We ran DFT (r2SCAN) on MgSnO3 (R3c) (remark: signs depend on the cell's orientation) and found that its piezoelectric stress coefficient (e15) is 0.07 C/m², its piezoelectric stress coefficient (e22) is 0.10 C/m², its piezoelectric stress coefficient (e31) is -0.36 C/m² and its piezoelectric stress coefficient (e33) is -0.44 C/m².
When AgMgGaSe3 (Cm) is calculated with r²SCAN+rVV10 and r²SCAN (remark: signs depend on the cell's orientation), the piezoelectric stress coefficient (e11) is -0.17 C/m², the piezoelectric stress coefficient (e12) is 0.00 C/m², the piezoelectric stress coefficient (e13) is 0.13 C/m², the piezoelectric stress coefficient (e15) is 0.14 C/m², the piezoelectric stress coefficient (e24) is -0.12 C/m² and the piezoelectric stress coefficient (e26) is -0.02 C/m².
We ran r²SCAN+rVV10 and r²SCAN on pharmacolite (CaHAsO4·2H2O) (remark: signs depend on the cell's orientation) and found that its piezoelectric stress coefficient (e31) is 0.04 C/m², its piezoelectric stress coefficient (e32) is -0.10 C/m², its piezoelectric stress coefficient (e33) is -0.32 C/m² and its piezoelectric stress coefficient (e35) is 0.16 C/m².
When Nb3Sb2Te5 (I-43m) is calculated with DFT (r2SCAN) (remark: signs depend on the cell's orientation), the piezoelectric stress coefficient (e14) is -0.05 C/m².
When Y6MgSi2S14 (P3) is calculated with DFT (r2SCAN) (remark: signs depend on the cell's orientation), the piezoelectric stress coefficient (e11) is 0.00 C/m², the piezoelectric stress coefficient (e14) is 0.06 C/m², the piezoelectric stress coefficient (e15) is 0.24 C/m², the piezoelectric stress coefficient (e22) is 0.01 C/m², the piezoelectric stress coefficient (e31) is 0.45 C/m² and the piezoelectric stress coefficient (e33) is -1.81 C/m².
We ran r²SCAN+rVV10 and r²SCAN on TeOF2 (P21) (remark: signs depend on the cell's orientation) and found that its piezoelectric stress coefficient (e34) is 0.22 C/m² and its piezoelectric stress coefficient (e36) is -0.06 C/m².
When Gd5Y3O12 (I212121) is calculated with r²SCAN and HSE06 (remark: signs depend on the cell's orientation), the piezoelectric stress coefficient (e14) is 0.00 C/m², the piezoelectric stress coefficient (e25) is 0.00 C/m² and the piezoelectric stress coefficient (e36) is 0.00 C/m².
We ran DFT (r2SCAN) on Ag4(SO4)Te (P213) (remark: signs depend on the cell's orientation) and found that its piezoelectric stress coefficient (e14) is -0.04 C/m².
We ran DFT (r2SCAN) on VBO4 (I-4) (remark: signs depend on the cell's orientation) and found that its piezoelectric stress coefficient (e14) is -0.14 C/m², its piezoelectric stress coefficient (e15) is 0.25 C/m², its piezoelectric stress coefficient (e31) is 0.12 C/m² and its piezoelectric stress coefficient (e36) is -0.07 C/m².
When Ba2Ti11O24 (P1) is calculated with DFT (r2SCAN) (remark: signs depend on the cell's orientation), the piezoelectric stress coefficient (e21) is 0.36 C/m², the piezoelectric stress coefficient (e22) is -0.36 C/m², the piezoelectric stress coefficient (e23) is -0.16 C/m², the piezoelectric stress coefficient (e24) is -0.11 C/m², the piezoelectric stress coefficient (e25) is -0.20 C/m² and the piezoelectric stress coefficient (e26) is 0.26 C/m².
When ordered Mg0.5Zn0.5S (Pmc21) is calculated with DFT (r2SCAN) (remark: signs depend on the cell's orientation), the piezoelectric stress coefficient (e15) is -0.19 C/m², the piezoelectric stress coefficient (e24) is -0.17 C/m², the piezoelectric stress coefficient (e31) is -0.19 C/m², the piezoelectric stress coefficient (e32) is -0.22 C/m² and the piezoelectric stress coefficient (e33) is 0.39 C/m².
We ran r²SCAN+rVV10 and r²SCAN on BaAu2SiSe3S (P1) (remark: signs depend on the cell's orientation) and found that its piezoelectric stress coefficient (e31) is -0.03 C/m², its piezoelectric stress coefficient (e32) is 0.03 C/m², its piezoelectric stress coefficient (e33) is 0.07 C/m², its piezoelectric stress coefficient (e34) is -0.02 C/m², its piezoelectric stress coefficient (e35) is 0.06 C/m² and its piezoelectric stress coefficient (e36) is 0.09 C/m².